Computed values

r²SCAN gives Mg3Au12In (P4/mmm) a mean Bader charge on magnesium atoms of 1.65 e, a mean Bader charge on gold atoms of -0.49 e and a mean Bader charge on indium atoms of 0.89 e. r²SCAN gives Sn2Nb2O7 pyrochlore a mean Bader charge on tin atoms of 1.54 e, a mean Bader charge on niobium atoms of 2.87 e and a mean Bader charge on oxygen atoms of -1.26 e. r2SCAN+rVV10 predicts that C8H16N2O8S2 (P-1) has a mean Bader charge on carbon atoms of 0.93 e, a mean Bader charge on hydrogen atoms of 0.32 e, a mean Bader charge on oxygen atoms of -1.26 e, a mean Bader charge on nitrogen atoms of -1.14 e and a mean Bader charge on sulfur atoms of -0.04 e. r²SCAN predicts that RhIrCuGe (F-43m) has a mean Bader charge on rhodium atoms of -0.29 e, a mean Bader charge on iridium atoms of -0.67 e, a mean Bader charge on copper atoms of 0.32 e and a mean Bader charge on germanium atoms of 0.64 e. r²SCAN gives cubic ZnSn2 (Fm-3m) a mean Bader charge on zinc atoms of -0.03 e and a mean Bader charge on tin atoms of 0.01 e. r²SCAN predicts that rhombohedral Y4ScIn2 (R-3m) has a mean Bader charge on yttrium atoms of 1.10 e, a mean Bader charge on scandium atoms of 0.92 e and a mean Bader charge on indium atoms of -2.67 e. r²SCAN predicts that hexagonal RhIr2Zn3Ga3 (P-62m) has a mean Bader charge on rhodium atoms of -0.93 e, a mean Bader charge on iridium atoms of -1.06 e, a mean Bader charge on zinc atoms of 0.49 e and a mean Bader charge on gallium atoms of 0.53 e. r2SCAN+rVV10 predicts that C14H23NO2 (P-1) has a mean Bader charge on carbon atoms of 0.20 e, a mean Bader charge on hydrogen atoms of 0.04 e, a mean Bader charge on oxygen atoms of -1.22 e and a mean Bader charge on nitrogen atoms of -1.25 e. r²SCAN predicts that tetragonal YTaAl (P4/nmm) has a mean Bader charge on yttrium atoms of 1.52 e, a mean Bader charge on tantalum atoms of -0.30 e and a mean Bader charge on aluminum atoms of -1.23 e. r2SCAN+U predicts that KPuBr6 (R-3) has a mean Bader charge on potassium atoms of 0.88 e, a mean Bader charge on plutonium atoms of 2.07 e and a mean Bader charge on bromine atoms of -0.49 e. r²SCAN gives monoclinic CaGeP2 (C2/c) a mean Bader charge on calcium atoms of 1.48 e, a mean Bader charge on germanium atoms of 0.72 e and a mean Bader charge on phosphorus atoms of -1.10 e. r²SCAN predicts that Ca2Pd4Si3 (Cmce) has a mean Bader charge on calcium atoms of 1.38 e, a mean Bader charge on palladium atoms of -0.80 e and a mean Bader charge on silicon atoms of 0.16 e. r²SCAN gives Ca2CoAgN (P4/mmm) a mean Bader charge on calcium atoms of 1.36 e, a mean Bader charge on cobalt atoms of 0.04 e, a mean Bader charge on silver atoms of -1.19 e and a mean Bader charge on nitrogen atoms of -1.58 e. r²SCAN predicts that monoclinic PtZn8Ga2 (C2/m) has a mean Bader charge on platinum atoms of -1.19 e, a mean Bader charge on zinc atoms of 0.18 e and a mean Bader charge on gallium atoms of -0.13 e. r²SCAN gives triclinic Pd4Ag7Au (P-1) a mean Bader charge on palladium atoms of -0.15 e, a mean Bader charge on silver atoms of 0.12 e and a mean Bader charge on gold atoms of -0.27 e. r²SCAN gives tetragonal La2Zn4Ga3Sn (P-4m2) a mean Bader charge on lanthanum atoms of 1.47 e, a mean Bader charge on zinc atoms of -0.26 e, a mean Bader charge on gallium atoms of -0.49 e and a mean Bader charge on tin atoms of -0.40 e.